At the transition-state theory on ωB97M-V//r2SCAN+rVV10 level, the etch step (*Si)Si(OH)3 + H2O2(g) → *Si(OH) + Si(OH)4(g) (H2O2 breaking the last Si-Si back bond; once the site has reacted with 2 H2O) on Si(100)-(2×1), with one H on each dimer atom (1.18 nm² cell) (remark: r2SCAN+rVV10 missed its lab check on barriers; a lower path may exist) shows a base-10 logarithm of the forward rate per unoccupied site in s⁻¹, from the gas at 1 Torr, 25 °C of -11.6, a base-10 logarithm of the forward rate per unoccupied site in s⁻¹, from the gas at 1 Torr, 250 °C of -6.3, a base-10 logarithm of the forward rate per unoccupied site in s⁻¹, from the gas at 1 Torr, 600 °C of -3.2, a log10 of the unimolecular rate constant in s⁻¹ at 25 °C, adsorbed state to transition state of -7.5, a log10 of the unimolecular rate constant in s⁻¹ at 250 °C, adsorbed state to transition state of 0.7 and a log10 of the unimolecular rate constant in s⁻¹ at 600 °C, adsorbed state to transition state of 5.1.